First-principles data

compound & symmetry & functional & V/N [Å^3/atom] \\
\hline
V6GeP & Pm-3 & r²SCAN & 12.7 \\